Simulation summary

amorphous MoO₃, OH coverage 4.1 nm⁻² (native MoOx model), reaction O-H* + MoCl5 → O-MoCl4* + HCl at a full inhibitor layer of (dimethylamino)trimethylsilane (bound by SiMe3(NMe2) + H* → SiC3H9* + C2H7N; 2.7 per nm²), 1.46 nm² cell, gas at 10 Pa by transition-state theory on rev-vdW-DF2//r²SCAN+rVV10 (remark: not checked against measurements; a product has no bond to the surface, and might desorb; a surface atom is drawn up, over an unknown barrier; an electron may have moved between the precursor and the surface; from a constrained structure, not a true saddle; its electronic state is in doubt; may be too low, as electrons probably enter the slab's coarsely sampled conduction band; one patch of a glass that a learned potential made; the true top may be higher; with estimated vibrations) → base-10 logarithm of the per-site net rate in s⁻¹ at 250 °C, assuming no competing reactions 0.7, base-10 logarithm of the per-site net rate in s⁻¹ at 400 °C, assuming no competing reactions 0.4, base-10 logarithm of the per-site net rate in s⁻¹ at 550 °C, assuming no competing reactions 0.3
bare W(110) surface, reaction [C8H17O3P]H* + Hf(NMe2)4 → [C8H17O3P]Hf(NMe2)3* + HNMe2 (Hf(NMe2)4 = tetrakis(dimethylamido)hafnium) at a full inhibitor layer of octylphosphonic acid (bound by OctPO3H2 → PC8H18O3* + ½ H2; 5.4 per nm²), less one molecule per cell,, 1.48 nm² cell, gas at 10 Pa by transition-state theory on optB88-vdW//r²SCAN+rVV10 (remark: not checked against measurements; from a constrained structure, not a true saddle; the final products' energy is unknown; the reference layer relaxed to a lower form; with estimated vibrations) → base-10 logarithm of the per-site net rate in s⁻¹ at 150 °C, assuming no competing reactions -66.3, base-10 logarithm of the per-site net rate in s⁻¹ at 250 °C, assuming no competing reactions -54.9, base-10 logarithm of the per-site net rate in s⁻¹ at 350 °C, assuming no competing reactions -47.2
bare TiN(100), reaction Ru(tmm)(CO)3 → Ru(tmm)(CO)2* + CO* (Ru(tmm)(CO)3 = tricarbonyl(trimethylenemethane)ruthenium) at a full inhibitor layer of phenylphosphonic acid (bound by PhPO3H2 → PC6H6O3* + ½ H2; 4.5 per nm²), less one molecule per cell,, 1.78 nm² cell, gas at 10 Pa by transition-state theory on optB88-vdW//r²SCAN+rVV10 (remark: not checked against measurements; a higher saddle may lie on the way; from a constrained structure, not a true saddle; with estimated vibrations) → base-10 logarithm of the per-site net rate in s⁻¹ at 150 °C, assuming no competing reactions -26.8, base-10 logarithm of the per-site net rate in s⁻¹ at 250 °C, assuming no competing reactions -22.1, base-10 logarithm of the per-site net rate in s⁻¹ at 350 °C, assuming no competing reactions -18.9
hydroxylated rutile SnO₂(110), with 4.7 terminal OH and 4.7 bridging OH per nm², reaction Ru(tmm)(CO)3 → Ru(tmm)(CO)2* + CO (Ru(tmm)(CO)3 = tricarbonyl(trimethylenemethane)ruthenium), 1.29 nm² cell, gas at 10 Pa by transition-state theory on rev-vdW-DF2//r²SCAN+rVV10 (remark: this method missed its lab check on sticking probabilities; sensitive to the slab's thickness; with estimated vibrations) → base-10 logarithm of the per-site net rate in s⁻¹ at 150 °C, assuming no competing reactions -14.6, base-10 logarithm of the per-site net rate in s⁻¹ at 250 °C, assuming no competing reactions -11.8, base-10 logarithm of the per-site net rate in s⁻¹ at 350 °C, assuming no competing reactions -9.8, base-10 logarithm of the per-site net rate in s⁻¹ at 450 °C, assuming no competing reactions -8.4
hydroxylated monoclinic HfO2(-111), with 2.3 terminal OH and 2.3 bridging OH per nm², reaction Hf(NMe2)4 → Hf(NMe2)3* + NMe2* (Hf(NMe2)4 = tetrakis(dimethylamido)hafnium) at a full inhibitor layer of (dimethylamino)trimethylsilane (bound by SiMe3(NMe2) + H* → SiC3H9* + C2H7N; 3.1 per nm²), 1.31 nm² cell, gas at 10 Pa by transition-state theory on optB88-vdW//r²SCAN+rVV10 (remark: not checked against measurements; from a constrained structure, not a true saddle; the final products' energy is unknown; with estimated vibrations) → base-10 logarithm of the per-site net rate in s⁻¹ at 150 °C, assuming no competing reactions -56.6, base-10 logarithm of the per-site net rate in s⁻¹ at 250 °C, assuming no competing reactions -47.5, base-10 logarithm of the per-site net rate in s⁻¹ at 350 °C, assuming no competing reactions -41.3
amorphous Al2O3 with 7.2 OH per nm², reaction O-[C3H9Si]* + WOCl4 → O-WOCl3* + [C3H9Si]Cl at a full inhibitor layer of (dimethylamino)trimethylsilane (bound by SiMe3(NMe2) + H* → SiC3H9* + C2H7N; 2.7 per nm²), less one molecule per cell,, 1.11 nm² cell, gas at 10 Pa by transition-state theory on rev-vdW-DF2//r²SCAN+rVV10 (remark: not checked against measurements; one patch of a glass that a learned potential made; the slab has a lower form; with estimated vibrations) → base-10 logarithm of the per-site net rate in s⁻¹ at 250 °C, assuming no competing reactions -2.5, base-10 logarithm of the per-site net rate in s⁻¹ at 400 °C, assuming no competing reactions -2.1, base-10 logarithm of the per-site net rate in s⁻¹ at 550 °C, assuming no competing reactions -1.8
bare NiAl(110), reaction HfCp(NMe2)3 → Hf(NMe2)3* + C5H5* (HfCp(NMe2)3 = (cyclopentadienyl)tris(dimethylamido)hafnium), 0.92 nm² cell, gas at 10 Pa by transition-state theory on optB88-vdW//r²SCAN+rVV10 (remark: r2SCAN+rVV10 missed its lab check on sticking probabilities; a lower path may exist; crowded by its periodic images; with estimated vibrations) → base-10 logarithm of the per-site net rate in s⁻¹ at 150 °C, assuming no competing reactions -13.8, base-10 logarithm of the per-site net rate in s⁻¹ at 250 °C, assuming no competing reactions -12.3, base-10 logarithm of the per-site net rate in s⁻¹ at 350 °C, assuming no competing reactions -11.5, base-10 logarithm of the per-site net rate in s⁻¹ at 450 °C, assuming no competing reactions -12.2
bare Cu(111) surface, reaction [C6H6N]* + NiCp2 → C5H5* + [C6H6N]Ni(C5H5) (NiCp2 = bis(cyclopentadienyl)nickel) at a full inhibitor layer of aniline (bound by aniline → C6H6N* + ½ H2; 5.4 per nm²), less one molecule per cell,, 1.48 nm² cell, gas at 10 Pa by transition-state theory on rev-vdW-DF2//r²SCAN+rVV10 (remark: not checked against measurements; a higher saddle may lie on the way; a lower path may exist; an inhibitor lifts off the surface, over an unknown barrier; from a constrained structure, not a true saddle; with estimated vibrations) → base-10 logarithm of the per-site net rate in s⁻¹ at 150 °C, assuming no competing reactions -33.6, base-10 logarithm of the per-site net rate in s⁻¹ at 250 °C, assuming no competing reactions -27.1, base-10 logarithm of the per-site net rate in s⁻¹ at 350 °C, assuming no competing reactions -22.7
ruthenium (0001) surface with an ordered (2×2) oxygen adlayer in hcp hollows at 1/4 monolayer coverage, reaction MoO2Cl2 → MoO2Cl* + Cl* at a full inhibitor layer of (dimethylamino)trimethylsilane (bound by SiMe3(NMe2) → SiC3H9* + C2H6N*; 1.1 per nm²), less one molecule per cell,, 1.76 nm² cell, gas at 10 Pa by transition-state theory on rev-vdW-DF2//r²SCAN+rVV10 (remark: not checked against measurements; an upper limit; with estimated vibrations) → base-10 logarithm of the per-site net rate in s⁻¹ at 250 °C, assuming no competing reactions 4.2, base-10 logarithm of the per-site net rate in s⁻¹ at 400 °C, assuming no competing reactions 4.2, base-10 logarithm of the per-site net rate in s⁻¹ at 550 °C, assuming no competing reactions 3.8
hydroxylated (-111) surface of monoclinic ZrO₂, with 4.5 bridging OH groups per nm², reaction MoCl5 → MoCl4* + Cl* at a full inhibitor layer of ethanol (bound by EtOH + OH* → C2H5O* + H2O; 4.5 per nm²), less one molecule per cell,, 1.33 nm² cell, gas at 10 Pa by transition-state theory on HSE06-D3(BJ)//r²SCAN+rVV10 (remark: not checked against measurements; from a constrained structure, not a true saddle; in the adsorbed product the ligand only bridges to the surface; no saddle was found; other bonds change too; the product can fall back, so it assumes a further step that takes 1 s; with estimated vibrations) → base-10 logarithm of the per-site net rate in s⁻¹ at 250 °C, assuming no competing reactions 4.1, base-10 logarithm of the per-site net rate in s⁻¹ at 400 °C, assuming no competing reactions 4.1, base-10 logarithm of the per-site net rate in s⁻¹ at 550 °C, assuming no competing reactions 4.0
a-SiO₂ with an OH site density of 4.1 sites/nm², reaction C8H11O2Si* + H2O → C8H12O3Si + H* at a full inhibitor layer of trimethoxy(phenyl)silane (bound by SiPh(OMe)3 + H* → SiC8H11O2* + CH4O; 2.1 per nm²), 1.45 nm² cell, gas at 10 Pa by transition-state theory on r²SCAN+rVV10 (remark: this method missed its lab check on layers' densities and losses; a higher saddle may lie on the way; one patch of a glass that a learned potential made; the slab has a lower form) → base-10 logarithm of the per-site net rate in s⁻¹ at 150 °C, assuming no competing reactions -10.7, base-10 logarithm of the per-site net rate in s⁻¹ at 250 °C, assuming no competing reactions -8.7, base-10 logarithm of the per-site net rate in s⁻¹ at 350 °C, assuming no competing reactions -7.3, base-10 logarithm of the per-site net rate in s⁻¹ at 450 °C, assuming no competing reactions -6.2
OH- and H-passivated Si(100)-(2×1) with one of each on every dimer and the OH groups lined up on a single side of the row, reaction O-H* + HfCp(NMe2)3 → O-Hf(C5H5)(NMe2)2* + HNMe2 (HfCp(NMe2)3 = (cyclopentadienyl)tris(dimethylamido)hafnium), 1.18 nm² cell, gas at 10 Pa by transition-state theory on optB88-vdW//r²SCAN+rVV10 (remark: r2SCAN+rVV10 missed its lab check on sticking probabilities) → base-10 logarithm of the per-site net rate in s⁻¹ at 150 °C, assuming no competing reactions 4.1, base-10 logarithm of the per-site net rate in s⁻¹ at 250 °C, assuming no competing reactions 4.1, base-10 logarithm of the per-site net rate in s⁻¹ at 350 °C, assuming no competing reactions 4.0, base-10 logarithm of the per-site net rate in s⁻¹ at 450 °C, assuming no competing reactions 3.9
amorphous WO₃ with 4.1 OH/nm² (model of the native oxide on W), reaction Ru(tmm)(CO)3 → Ru(tmm)(CO)2* + CO (Ru(tmm)(CO)3 = tricarbonyl(trimethylenemethane)ruthenium) at a full inhibitor layer of 3-hexyne (bound by hexyne + H* → C6H11*; 2.7 per nm²), less one molecule per cell,, 1.46 nm² cell, gas at 10 Pa by transition-state theory on rev-vdW-DF2//r²SCAN+rVV10 (remark: not checked against measurements; from a constrained structure, not a true saddle; one patch of a glass that a learned potential made; with estimated vibrations) → base-10 logarithm of the per-site net rate in s⁻¹ at 150 °C, assuming no competing reactions -19.1, base-10 logarithm of the per-site net rate in s⁻¹ at 250 °C, assuming no competing reactions -15.6, base-10 logarithm of the per-site net rate in s⁻¹ at 350 °C, assuming no competing reactions -13.2
bare c-TaN(100) (distorted), reaction pyridine → C5H4N* + H* (by C-H scission, on the surface's metal atoms), 1.54 nm² cell, gas at 10 Pa by transition-state theory on optB88-vdW//r²SCAN+rVV10 (remark: r2SCAN+rVV10 missed its lab check on sticking probabilities; a structure isn't fully relaxed; assumes that the H is carried off; its electronic state is in doubt; the ideal slab's distortion is peculiar to this cell) → base-10 logarithm of the per-site net rate in s⁻¹ at 150 °C, assuming no competing reactions 0.6, base-10 logarithm of the per-site net rate in s⁻¹ at 250 °C, assuming no competing reactions 3.2, base-10 logarithm of the per-site net rate in s⁻¹ at 350 °C, assuming no competing reactions 4.3, base-10 logarithm of the per-site net rate in s⁻¹ at 450 °C, assuming no competing reactions 4.3
(0001) surface of wurtzite CoO bearing 5.7 bridging OH groups per square nanometre, representing cobalt native oxide, reaction O-H* + MoO2Cl2 → O-MoO2Cl* + HCl at a full inhibitor layer of butanethiol (bound by BuSH + OH* → C4H9S* + H2O; 5.7 per nm²), less one molecule per cell,, 1.40 nm² cell, gas at 10 Pa by transition-state theory on optB88-vdW//r²SCAN+rVV10 (remark: not checked against measurements; from a constrained structure, not a true saddle; its electronic state is in doubt; the top may be a constrained point on the way into the layer; this method nearly closes the oxide's gap; with estimated vibrations) → base-10 logarithm of the per-site net rate in s⁻¹ at 250 °C, assuming no competing reactions 3.0, base-10 logarithm of the per-site net rate in s⁻¹ at 400 °C, assuming no competing reactions 2.2, base-10 logarithm of the per-site net rate in s⁻¹ at 550 °C, assuming no competing reactions 1.8
OH-terminated disordered RuO₂ layer on Ru(0001) at 3.8 OH/nm², modelling native ruthenium oxide, reaction Mo(NtBu)2(NMe2)2 → C12H29MoN4* + H* (by C-H scission; Mo(NtBu)2(NMe2)2 = bis(tert-butylimido)bis(dimethylamido)molybdenum), 1.57 nm² cell, gas at 10 Pa by transition-state theory on r²SCAN+rVV10 (remark: this method missed its lab check on sticking probabilities; includes a change of the surface's moments; one patch of a glass that a learned potential made; the product can fall back, so it assumes a further step that takes 1 s; with estimated vibrations) → base-10 logarithm of the per-site net rate in s⁻¹ at 150 °C, assuming no competing reactions -4.9, base-10 logarithm of the per-site net rate in s⁻¹ at 250 °C, assuming no competing reactions -4.0, base-10 logarithm of the per-site net rate in s⁻¹ at 350 °C, assuming no competing reactions -3.4, base-10 logarithm of the per-site net rate in s⁻¹ at 450 °C, assuming no competing reactions -3.0
bare Mo(110) surface, reaction Si(OH)(OtBu)3 → Si(OtBu)3* + OH* (Si(OH)(OtBu)3 = tris(tert-butoxy)(hydroxy)silane) at a full inhibitor layer of butanethiol (bound by BuSH → C4H9S* + ½ H2; 5.9 per nm²), less one molecule per cell,, 1.54 nm² cell, gas at 10 Pa by transition-state theory on rev-vdW-DF2//r²SCAN+rVV10 (remark: not checked against measurements; a structure isn't fully relaxed; a surface atom is drawn up, over an unknown barrier; from a constrained structure, not a true saddle; the final products' energy is unknown; with estimated vibrations) → base-10 logarithm of the per-site net rate in s⁻¹ at 150 °C, assuming no competing reactions -86.8, base-10 logarithm of the per-site net rate in s⁻¹ at 250 °C, assuming no competing reactions -70.9, base-10 logarithm of the per-site net rate in s⁻¹ at 350 °C, assuming no competing reactions -60.1
clean TiC(100), reaction [C4H9S]* + Ru(EtCp)2 → EtCp* + [C4H9S]Ru(EtCp) (Ru(EtCp)2 = bis(ethylcyclopentadienyl)ruthenium) at a full inhibitor layer of butanethiol (bound by BuSH → C4H9S* + H*; 2.5 per nm²), less one molecule per cell,, 1.21 nm² cell, gas at 10 Pa by transition-state theory on rev-vdW-DF2//r²SCAN+rVV10 (remark: not checked against measurements; no saddle was found; the products lie above the transition state; with estimated vibrations) → base-10 logarithm of the per-site net rate in s⁻¹ at 150 °C, assuming no competing reactions -20.4, base-10 logarithm of the per-site net rate in s⁻¹ at 250 °C, assuming no competing reactions -15.7, base-10 logarithm of the per-site net rate in s⁻¹ at 350 °C, assuming no competing reactions -12.5
amorphous TiO2 with 4.1 OH per nm², carrying the product of O-H* + Ru(chd)(CO)3 → O-Ru(CO)3(chd·H)*, reaction Ru(CO)3(chd·H)* + H2 → Ru(CO)2(chd·H)(H2)* + CO, 1.46 nm² cell, gas at 10 Pa by transition-state theory on r²SCAN+rVV10 (remark: not checked against measurements; a lower path may exist; one patch of a glass that a learned potential made; the ligand could probably leave far faster unaided; with estimated vibrations) → base-10 logarithm of the per-site net rate in s⁻¹ at 150 °C, assuming no competing reactions -13.9, base-10 logarithm of the per-site net rate in s⁻¹ at 250 °C, assuming no competing reactions -10.6, base-10 logarithm of the per-site net rate in s⁻¹ at 350 °C, assuming no competing reactions -8.4, base-10 logarithm of the per-site net rate in s⁻¹ at 450 °C, assuming no competing reactions -6.8
β-Si3N4(0001) with 6.0 Cl and 6.0 NH per nm², reaction HfCl4 → HfCl4 (which only trades Cl with the surface, and is left with no bond to it), 1.50 nm² cell, gas at 10 Pa by transition-state theory on rev-vdW-DF2//r²SCAN+rVV10 (remark: this method missed its lab check on sticking probabilities; a product has no bond to the surface, and might desorb; the product can fall back, so it assumes a further step that takes 1 s) → base-10 logarithm of the per-site net rate in s⁻¹ at 150 °C, assuming no competing reactions -16.8, base-10 logarithm of the per-site net rate in s⁻¹ at 250 °C, assuming no competing reactions -13.7, base-10 logarithm of the per-site net rate in s⁻¹ at 350 °C, assuming no competing reactions -11.6, base-10 logarithm of the per-site net rate in s⁻¹ at 450 °C, assuming no competing reactions -10.9